AM05+U+SOC predicts that MgCd2BeS4 (Pm) has a reciprocal of the direction-averaged inverse hole effective mass of 0.554 m0.

DFT-r2SCAN predicts that Ba3OS2 (P-3m1) has a reciprocal of the direction-averaged inverse hole effective mass of 0.705 m0.

DFT-r2SCAN predicts that B2 S6 Si1 Sr1 (P1, triclinic) (remark: doubtful) has a reciprocal of the direction-averaged inverse hole effective mass of 1.631 m0.

LAK predicts that CsAcTeSe (R3m) has a reciprocal of the direction-averaged inverse hole effective mass of 0.834 m0.

SCAN+rVV10 predicts that La1 Na1 Te2 (R-3m, rhombohedral) has a reciprocal of the direction-averaged inverse hole effective mass of 0.868 m0.

DFT-r2SCAN gives Cd6 Te7 Zn1 (R3m, rhombohedral) a reciprocal of the direction-averaged inverse hole effective mass of 0.227 m0.

DFT-r2SCAN predicts that Bi1 Ru1 Se1 (P2₁/c, monoclinic) has a reciprocal of the direction-averaged inverse hole effective mass of 0.587 m0, a G_Hill of 74.26 GPa, a modulus of elasticity (Hill average) of 184.1 GPa, a polycrystalline Poisson's ratio ν (Hill average) of 0.239 and a polycrystalline P-wave velocity of 4.624 km/s.

DFT-PBEsol gives Cs1 K1 Li2 S2 (P4mm, tetragonal) a reciprocal of the direction-averaged inverse hole effective mass of 1.047 m0, a G_Hill of 13.49 GPa, a modulus of elasticity (Hill average) of 33.45 GPa, a C11 of 52.08 GPa and a C12 of 8.91 GPa.

optB88-vdW gives Cd1 Cl6 Rb2 Sr1 (Fm-3m, cubic) (remark: doubtful) a reciprocal of the direction-averaged inverse hole effective mass of 1.875 m0.

r²SCAN+D3(BJ)-ATM gives O8 Ta1 V1 Zn3 (Cmc2₁, orthorhombic) a reciprocal of the direction-averaged inverse hole effective mass of 1.831 m0 and an energy of mixing ΔE_mix (reference states: Zn₃V₂O₈ and Zn₃Ta₂O₈, both in space group Cmce) of -0.713 meV atom⁻¹.

r²SCAN+D3(BJ)-ATM gives Al1 Cd1 In1 Se1 Te3 (P1, triclinic) a reciprocal of the direction-averaged inverse hole effective mass of 0.337 m0 and a frequency of the highest optical mode at Γ in the computed cell of 343.2 cm-1.

TASK gives As1 B1 Si2 (I-42d, tetragonal) a reciprocal of the direction-averaged inverse hole effective mass of 0.244 m0.

DFT-r2SCAN predicts that S5 Te2 Zn7 (R3m, rhombohedral) has a reciprocal of the direction-averaged inverse hole effective mass of 0.311 m0.

DFT-PBEsol predicts that Ag2 Hg2 P2 S5 Se3 (P1, triclinic) has a reciprocal of the direction-averaged inverse hole effective mass of 0.784 m0, a G_Hill of 17.40 GPa, a modulus of elasticity (Hill average) of 44.94 GPa, a frequency of the highest optical mode at Γ in the computed cell of 518.9 cm-1, an energy of mixing ΔE_mix (reference states: AgHgPS₄ and AgHgPSe₄, both in space group Pc) of 0.293 meV atom⁻¹ and a polycrystalline Poisson's ratio ν (Hill average) of 0.292.

DFT-PBEsol gives Cd2 Mg2 S1 Te5 Zn2 (C2, monoclinic) a reciprocal of the direction-averaged inverse hole effective mass of 0.264 m0, a G_Hill of 15.98 GPa, a modulus of elasticity (Hill average) of 42.85 GPa, a polycrystalline Poisson's ratio ν (Hill average) of 0.341 and a polycrystalline P-wave velocity of 3.642 km/s.

DFT-PBEsol predicts that As1 Cs1 H2 (Cm, monoclinic) (remark: doubtful) has a reciprocal of the direction-averaged inverse hole effective mass of 1.105 m0.

DFT-r2SCAN gives RbAsS2 (Cc) (remark: doubtful) a reciprocal of the direction-averaged inverse hole effective mass of 2.127 m0.

SG4 gives Cs1 Li2 Rb1 Se2 (P4mm, tetragonal) a reciprocal of the direction-averaged inverse hole effective mass of 0.871 m0, a G_Hill of 12.71 GPa, a modulus of elasticity (Hill average) of 31.38 GPa, a C11 of 42.49 GPa and a C12 of 9.32 GPa.

DFT-PBEsol predicts that Fr2Na3Br5 (C2/m) (remark: doubtful) has a reciprocal of the direction-averaged inverse hole effective mass of 1.350 m0.

DFT-r2SCAN predicts that Ba1 O6 Si1 Te1 (P-6c2, hexagonal) has a reciprocal of the direction-averaged inverse hole effective mass of 1.858 m0.

DFT (LDA) predicts that Ag2 C3 Cu1 N3 S1 Se2 (Cm, monoclinic) has a reciprocal of the direction-averaged inverse hole effective mass of 0.527 m0 and an energy of mixing ΔE_mix (reference states: CuAg₂C₃N₃S₃ and CuAg₂C₃N₃Se₃, both in space group Cm) of 1.383 meV atom⁻¹.

DFT-r2SCAN gives Hg1 Se1 Te3 Zn3 (R3m, rhombohedral) (remark: doubtful: the gap is so narrow that the bands may be inverted) a reciprocal of the direction-averaged inverse hole effective mass of 0.144 m0.

revTPSS predicts that Cd1 Mg1 S3 Se1 Zn2 (Cm, monoclinic) has a reciprocal of the direction-averaged inverse hole effective mass of 0.438 m0.

DFT (LDA) predicts that F6 Ga1 In1 (R-3, rhombohedral) (remark: doubtful) has a reciprocal of the direction-averaged inverse hole effective mass of 3.543 m0.